Simulation summary

When an O atom (neighbours Ga at 1.84 Å (which has 4 O), Ga at 1.91 Å (5 O), Zn at 2.09 Å (4 O), In at 2.65 Å (6 O); 2.54 Å from the defect) at interstitial H (charge -1; as H on metal; nearest metals Zn at 1.8 Å, Zn at 2.0 Å, Ga at 2.0 Å, Ga at 2.8 Å and Zn at 3.1 Å) in amorphous InGaZnO4 (cooled at 3 K/ps) is calculated with LAK ΔSCF on r²SCAN geometries (remark: not checked against measurements; a learned potential made the glass; usually not the lowest form at this charge; without the cell's charged background, about 0.2 eV higher per unit of positive charge), the core-level O 1s binding-energy shift (relative to its element's mean in the defect-free film) is -0.53 eV.
When C on O's site next to interstitial H in α-quartz SiO2 (space group P3221) (charge +1, atom: O with 2 Si at 1.61 to 1.64 Å, 2.6 Å from the defect) is calculated with r²SCAN ΔSCF (remark: such values missed their lab check), the core-level O 1s binding-energy shift (relative to the perfect crystal) is 0.97 eV, the initial-state part of the O 1s shift (relative to the perfect crystal) is 1.50 eV and the final-state (screening) part of the O 1s shift (relative to the perfect crystal) is -0.53 eV.